At the PBEsol + defect scattering theory level, Al4Ca [I4/mmm, No. 139] (remark: not checked against measurements; a host atom left its site as it relaxed) shows a residual resistivity per at.% of excess Ca (dilute limit, with Al vacancy as the compensating defect, at the 4d Al site) of 86.5 μΩ cm.

At the RPBE + defect scattering theory level, Al2Ca [Fd-3m] (remark: not checked against measurements; this defect holds the excess only below a site fraction of about 9e-08 at 400 °C) shows an off-stoichiometry residual resistivity coefficient per at.% Ca excess, for Ca-rich material with V_Al vacancies at low defect concentration of 45.9 micro-ohm cm.

According to r2SCAN + defect scattering theory, calcium monosilicide (CaSi) [Cmcm, No. 63] (remark: not checked against measurements) has an off-stoichiometry residual resistivity coefficient per at.% Ca excess, for Ca-rich material with V_Si vacancies at low defect concentration of 114 micro-ohm cm.